DFT results

At the r2SCAN+rVV10 level, a free-standing Hf0.5Zr0.5O2 slab (parent phase: polar orthorhombic Pca21, orientation: (011), cation layers: 8) (polar axis c, Hf and Zr in alternate planes, bare) (remark: the same calculation in HSE06 missed its lab check; it may have no barrier to the lower form; only metastable; the k-mesh can miss a band edge) shows a bulk-referenced ionization potential of the positively polarized surface of 5.38 eV and a bulk-referenced ionization potential of the negatively polarized surface of 7.12 eV.
According to one-shot HSE06 on r2SCAN+rVV10 orbitals and geometries, an isolated (01-11)-oriented La2O3 film with 6 cation layers, taken from the hexagonal P-3m1 structure (indexed on a 3.9 × 3.9 × 6.1 Å cell, 2×1 cell, with 3 × (O replaced by 2 F) on each face per 55 Å² cell) (remark: not checked against measurements; the k-mesh can miss a band edge) has an average ionization potential of the two surfaces of 7.26 eV, an Eea averaged over the two sides of 1.75 eV and a computed band-gap energy (counting any surface states) of 5.52 eV.
At the r2SCAN+rVV10 level, a free-standing (111) film of 6 cation layers cut from monoclinic (P21/c) Hf0.5Zr0.5O2 (Hf and Zr in alternate planes, bare, doped with 1 Ti for Hf per 49 Å² cell, dopants in the middle layers) (remark: not checked against measurements; the k-mesh can miss a band edge) shows an E_vac − E_VBM at the surface with the higher E_vac of 7.18 eV, an IE (lower-E_vac face) of 6.95 eV, an EA (higher-vacuum-level surface) of 3.97 eV, an electron affinity Eea of the termination with the lower vacuum energy of 3.74 eV and a computed band-gap energy (counting any surface states) of 3.21 eV.
According to r2SCAN+rVV10, a substrate-free HfO2 film 6 cation layers thick, cut parallel to the (001) plane of the tetragonal P42/nmc crystal (indexed on a 3.6 × 3.6 × 5.2 Å cell, with 4 H2O taken up on each face per 25 Å² cell) (remark: not checked against measurements; it may have no barrier to the lower form; some molecules are loosely bound and turn easily; sensitive to the arrangement of H; only metastable; the k-mesh can miss a band edge) has an average ionization potential of the two surfaces of 7.42 eV and an Eea averaged over the two sides of 2.38 eV.
At the r2SCAN+rVV10 level, a substrate-free ZrO2 film 2 cation layers thick, cut parallel to the (001) plane of the tetragonal P42/nmc crystal (indexed on a 3.6 × 3.6 × 5.2 Å cell, with 2 H2O taken up on each face per 26 Å² cell) (remark: not checked against measurements; it may have no barrier to the lower form; sensitive to the arrangement of H; only metastable; the k-mesh can miss a band edge) shows an E_vac − E_VBM at the surface with the higher E_vac of 5.85 eV, an IE (lower-E_vac face) of 5.23 eV, an EA (higher-vacuum-level surface) of 1.57 eV, an electron affinity Eea of the termination with the lower vacuum energy of 0.95 eV and a computed band-gap energy (counting any surface states) of 4.27 eV.